r2SCAN+rVV10 predicts that lanthanum-doped tetragonal HfO2 (space group P42/nmc) with La on 6.25% of its cation sites and compensating vacancies on 1.56% of its O sites (lattice-matched to the polar phase's (001) plane under -3% biaxial strain, own minimum-energy orientation, cation disorder from a single Hf30La2O63 SQS) (remark: the tetragonal cell is distorted, and is tetragonal only on average) has a density of 10.591 g/cc and an effective polar phonon wavenumber of 251 1/cm.
r2SCAN+rVV10 gives Si-doped t-HfO2 (P42/nmc, 6.25% Si on cation sites) (lattice-matched to the polar phase's (001) plane under +2% biaxial strain, own minimum-energy orientation, cation disorder from a single Hf30Si2O64 SQS) (remark: the tetragonal cell is distorted, and is tetragonal only on average) a density of 9.833 g/cc and an effective polar phonon wavenumber of 293 1/cm.
rev-vdW-DF2 gives solid SiI4 (molecular crystal, space group Pa-3, 8 formula units per primitive cell) a density of 4.310 g/cc, a lattice constant of 11.819 Å and a lowest non-acoustic phonon frequency at the Gamma point of 19 1/cm.
PBEsol predicts that structurally amorphous Al8Mo3 (from a melt-quench simulation) (remark: a learned potential made the glass) has a density of 4.79 g/cc and a volume change from the C2/m crystal with as many atoms (uncertain by 0.5 points or more) of 7.1 %.
r2SCAN+rVV10 predicts that yttrium-doped tetragonal HfO2 (P42/nmc) with a dopant cation fraction of 12.5%, compensating oxygen vacancies at a site fraction of 3.12% and the dopants filling neighboring cation planes one by one along the polar phase's c direction (no applied stress or strain, modeled with a Hf28Y4O62 cell) (remark: the tetragonal cell is distorted, and is tetragonal only on average) has a density of 9.827 g/cc and an effective polar phonon wavenumber of 250 1/cm.
r2SCAN+rVV10 predicts that Sr-substituted polar orthorhombic HfO2 with Sr on 3.12% of cation sites and 1.56% of the O sites vacant to compensate it ((111) growth plane, -1% biaxial strain, disorder represented by a single quasi-random Hf31SrO63 supercell) has a density of 10.433 g/cc and an effective polar phonon wavenumber of 313 1/cm.
rev-vdW-DF2 gives solid W(C5H15N2Si)(NtBu)2Br (C5H15N2Si has SMILES CN(C)[N-][Si](C)(C)C) (P21/c molecular crystal, primitive cell of 4 formula units, disorder represented by an ordered model) a density of 1.679 g/cc and a unit cell dimension along the unique axis of 10.215 Å.
r2SCAN+rVV10 predicts that wurtzite-structure Al0.75Sc0.25N containing 8.33 at.% magnesium and 8.33 at.% zirconium relative to total cations (stress-free, Al28Sc12Zr4Mg4N48 SQS supercell, one configuration) has a density of 3.566 g/cc, an effective polar phonon frequency normal to the c axis of 599 1/cm and an effective frequency of polar phonons polarised along c of 465 1/cm.
RPBE on rescaled r2SCAN cells predicts that glassy Zr41Si11N48 (equal spin-up and spin-down densities imposed) (remark: not checked against measurements; a learned potential made the glass) has a density of 5.31 g/cc.
r2SCAN+rVV10 gives Sn-doped monoclinic Hf0.5Zr0.5O2 (P21/c) with 6.25% of cation sites substituted (lattice-matched to the polar phase's (001) plane under 0% biaxial strain, own minimum-energy orientation, cation disorder from a single Hf15Zr15Sn2O64 SQS) a density of 8.004 g/cc and an effective polar phonon wavenumber of 348 1/cm.
r2SCAN+rVV10 gives wurtzite-structure AlN containing 16.7 at.% zinc and 16.7 at.% silicon relative to total cations ((0001) growth plane, -3% biaxial strain, disorder represented by a single quasi-random Al32Zn8Si8N48 supercell) a density of 3.979 g/cc, an effective polar phonon frequency normal to the c axis of 688 1/cm and an effective frequency of polar phonons polarised along c of 644 1/cm.
r2SCAN+rVV10 predicts that the P21/c phase of Hf0.75Zr0.25O2 (stress-free, Hf24Zr8O64 SQS supercell, one configuration) has a density of 9.097 g/cc and an effective polar phonon wavenumber of 348 1/cm.
r2SCAN+rVV10 gives t-Hf0.5Zr0.5O2 (space group P42/nmc) with 3.12% Ca on cation sites, 1.56% compensating V_O and 3.12% uncompensated V_O, each per O site (stress-free, Zr16Hf15CaO61 SQS supercell, one configuration) a density of 8.047 g/cc and an effective polar phonon wavenumber of 138 1/cm.
r2SCAN+rVV10 predicts that Hf0.5Zr0.5O2 (polar orthorhombic, No. 29) doped with Al and Nb on 12.5% and 12.5% of the cation sites respectively (stress-free, Hf12Zr12Al4Nb4O64 SQS supercell, one configuration) has a density of 7.466 g/cc and an effective polar phonon wavenumber of 293 1/cm.
r2SCAN+rVV10 predicts that wurtzite-phase AlN in which 25% of the cations are replaced by magnesium and 25% by hafnium, with every second basal cation layer left undoped (no applied stress or strain, modeled with an Al24Mg12Hf12N48 cell) has a density of 5.381 g/cc, an effective polar phonon frequency normal to the c axis of 565 1/cm and an effective frequency of polar phonons polarised along c of 508 1/cm.
rev-vdW-DF2 gives solid C12H26Br2GeN2 (SMILES CC1C(C)[N](C(C)(C)C)[Ge]([Br])([Br])[N]1C(C)(C)C) (molecular crystal, P21/c, Z = 4 per primitive cell, hypothetical packing taken from the Si analogue, ordered model of a disordered structure) a density of 1.675 g/cc and a unit cell dimension along the unique axis of 15.575 Å.
r2SCAN+rVV10 gives Cr-substituted wurtzite AlN (41.7% cation-site substitution) (stress-free, Al28Cr20N48 SQS supercell, one configuration) (remark: an electronic state is unsure) a density of 3.983 g/cc.
rev-vdW-DF2 gives solid Nb(C9H20N3)(NMe2)4 (C9H20N3 has SMILES CCN=C([N-]C(C)(C)C)N(C)C) (molecular solid in P21/c, primitive cell of 4 formula units, assumed to pack like the corresponding tantalum compound) a density of 1.269 g/cc, a unit cell dimension along the unique axis of 14.419 Å and a lowest non-acoustic phonon frequency at the Gamma point of 19 1/cm.
r2SCAN+rVV10 predicts that wurtzite Al0.75Sc0.25N:Hf with 6.25% cation-site substitution and 2.08% of cation sites vacant for charge compensation ((0001) growth plane, +1% biaxial strain, disorder represented by a single quasi-random Al32Sc12Hf3N48 supercell) has a density of 3.921 g/cc, an effective polar phonon frequency normal to the c axis of 600 1/cm and an effective frequency of polar phonons polarised along c of 437 1/cm.
r2SCAN+rVV10 gives Ca-substituted polar orthorhombic Hf0.5Zr0.5O2 with Ca on 6.25% of cation sites and 3.12% of the O sites vacant to compensate it ((001) growth plane, +2% biaxial strain, disorder represented by a single quasi-random Hf15Zr15Ca2O62 supercell) a density of 7.635 g/cc and an effective polar phonon wavenumber of 281 1/cm.
r2SCAN+rVV10 predicts that tetragonal (P42/nmc) ZrO2 with Gd on 6.25% of the cation sites and compensating vacancies on 1.56% of the O sites (clamped to the polar phase's (001) plane at -1% biaxial strain, in its own lowest orientation, one quasi-random Zr30Gd2O63 cell) has a density of 6.251 g/cc and an effective polar phonon wavenumber of 231 1/cm.
PBEsol predicts that randomly distributed substitutional Si on W sites in tetragonal tungsten disilicide (I4/mmm) (W-site fraction 37%, overall site fraction 12.2/100) (remark: the lattice partly rebuilt itself on relaxing) has a density of 7.25 g/cc and a ΔV/V0 vs. the defect-free crystal with equal site count (uncertainty ≥ 0.5 percentage points) of 4.7 %.
r2SCAN+rVV10 predicts that La-substituted polar orthorhombic Hf0.75Zr0.25O2 with La on 6.25% of cation sites and 1.56% of the O sites vacant to compensate it (stress-free, Hf23Zr7La2O63 SQS supercell, one configuration) has a density of 9.212 g/cc and an effective polar phonon wavenumber of 297 1/cm.
r2SCAN+rVV10 gives tetragonal (P42/nmc) HfO2 with Mg on 3.12% of the cation sites and compensating vacancies on 1.56% of the O sites (clamped to the polar phase's (001) plane at 0% biaxial strain, in its own lowest orientation, one quasi-random Hf31MgO63 cell) (remark: the tetragonal cell is distorted, and is tetragonal only on average; the atoms moved further after the cell was relaxed, which leaves some stress) a density of 10.275 g/cc and an effective polar phonon wavenumber of 232 1/cm.